First-principles data

## interface model of orthorhombic Hf0.5Zr0.5O2(100) on a-SiO2, Zr atom (bonded to 6 O at 1.99 to 2.47 Å; 2.3 Å from the defect's centre; 1.5 Å into the orthorhombic Hf0.5Zr0.5O2 from the interface) at an O vacancy (charge +2; 0.4 Å into the orthorhombic Hf0.5Zr0.5O2 from the interface) in a stack
HSE06 ΔSCF results
remark: atoms' shifts narrowly missed their lab check; one small model of the interface; the alloy is an ordered stand-in
Zr 3d core-level binding-energy shift relative to the mean line inside the defect-free orthorhombic Hf0.5Zr0.5O2: 0.91 eV

## hydroxylated α-Al2O3(0001), with 15.3 bridging OH per nm², C atom (bonded to 2 H, O and C; C-O 1.40 Å, C-C 1.52 Å) of intact adsorbed Ti(OEt)4, coverage 0.73 per nm²
r²SCAN ΔSCF on r²SCAN+rVV10 geometries results
remark: its lab check passed, but had no case like this
C 1s binding energy (referenced to the vacuum level of the adsorbate-free surface, calibrated to one measured line): 291.61 eV

## ferroelectric Pca21-phase Hf0.5Zr0.5O2 with uncompensated V_O (1.56% of O sites), epitaxially strained to the (111) plane of the polar phase at -2% biaxial strain, in its own lowest-energy orientation, single Hf16Zr16O63 SQS
HSE06 on r²SCAN+rVV10 geometries results
remark: not checked against measurements
computed bandgap (counting any defect levels): 2.37 eV

## fluorinated Y2O3(111) surface of the bixbyite phase at a F coverage of 3.1 nm⁻², ligand transfer F* + AlCl(CH3)2 → CH3* + AlFCl(CH3), which hands CH3 to a top Y atom (originally bonded to 3 O and 3 F), surface unit cell of 1.94 nm²
RPBE//r²SCAN+rVV10 results
remark: not checked against measurements; the ligand ends on another atom
overall reaction energy, separated reactants to separated products: 1.03 eV

## amorphous ternary oxide containing gallium and zinc in a mole ratio of 2 to 1, O atom (bonded to 3 Ga; 2.60 Å from the defect) at interstitial H (charge -1; as H on metal; nearest metals Zn at 1.7 Å, Ga at 1.7 Å, Ga at 3.2 Å, Ga at 3.3 Å and Ga at 3.4 Å)
DFT (r2SCAN) results
remark: not checked against measurements; a learned potential made the glass; usually not the lowest form at this charge; includes a lasting rearrangement of the glass; without the cell's charged background, about 0.2 eV higher per unit of positive charge; with the core hole its sign may differ
O 1s binding energy shift in the initial-state approximation, relative to the O mean in the pristine film: 0.21 eV
initial-state ΔBE(O 1s) vs. the same atom without the defect: 0.22 eV

## gas-phase protolysis Co(Me-amd)2 + HI → Co(Me-amd)I + HMe-amd, HMe-amd: N,N'-dimethylacetamidine, Me-amd: N,N'-dimethylacetamidinate
ωB97X-D3(BJ) results
interatomic distance R(Co-I) of the newly created bond in the first product: 2.46 angstrom
BO_Mayer(Co–I) of the new bond in product 1: 1.07
Hirshfeld charge of Co in the first product: 0.34 e
d(H–N) of the new bond in the second product: 1.00 angstrom
Mayer bond order of the second product's new hydrogen–nitrogen bond: 0.97

## reaction of ZrF3I with HI to form ZrF2I2 and HF in the gas phase
r²SCAN-D4//ωB97X-D3(BJ) results
remark: the same calculation in ωB97M-V missed its lab check on transition metals' reaction enthalpies
enthalpy of reaction at 298 K: 40.9 kJ/mol

## a-Al-Sn-Zn-O (Al:Sn:Zn = 1:2:4) containing an H_i defect, charge -1, hydroxyl O bonded to Zn at 1.99 and 2.08 Å, next O at 2.1 Å from H
DFT (r2SCAN) results
remark: a learned potential made the glass; this method's wavenumbers just missed their lab check
harmonic O-H stretching frequency: 3727 1/cm
O–H bond distance: 0.964 angstrom
Q_B(H): 0.56 e